First-principles data

* PtPdB (No. 10), m/n superlattice, m = 2, n = 2: r2SCAN cell volume per atom 12.9 Å³ per atom
* ScCu4Sn (F-43m): PET-OMat-S (machine-learned potential) cell volume per atom 15.0 Å³ per atom
* Ca2SnPbAsP (P4mm), 1 + 1 superlattice: LDA cell volume per atom 25.5 Å³ per atom
* ordered PbSi$_{2.5}$Ge$_{2.5}$ (No. 6), m/n superlattice, m = 1, n = 1: PET-OMat-S (machine-learned potential) cell volume per atom 24.9 Å³ per atom
* CoIr$_{2}$Fe (No. 123): SevenNet-0 (machine-learned potential) cell volume per atom 12.8 Å³ per atom
* NiPtCo$_{2}$Fe$_{2}$ (No. 191), m/n superlattice, m = 2, n = 2: PBEsol cell volume per atom 11.5 Å³ per atom
* GaAgLiBa (No. 11), m/n superlattice, m = 2, n = 2: r2SCAN cell volume per atom 26.5 Å³ per atom
* tetragonal germanium arsenide: LDA cell volume per atom 20.1 Å³ per atom
* RhIrV$_{2}$ (No. 65), m/n superlattice, m = 2, n = 2: r2SCAN+SOC cell volume per atom 13.5 Å³ per atom
* RuNb$_{5}$SiGe (No. 25), m/n superlattice, m = 1, n = 1: MACE-MPA-0 (machine-learned potential) cell volume per atom 16.3 Å³ per atom
* NdCo2Cd (Pmma): PET-OMat-S (machine-learned potential) cell volume per atom 18.9 Å³ per atom
* Zr4Ta2BiSb (P4/mmm), 1 + 1 superlattice: r2SCAN cell volume per atom 21.5 Å³ per atom